Crystal  Symmetry  Theory  First-neighbor distance r(P–O) [Å]  First-neighbor distance r(Al–O) [Å]  First-neighbor distance r(Sr–O) [Å]
SrAl2P4O14  P-1  r²SCAN  1.49  1.84  2.47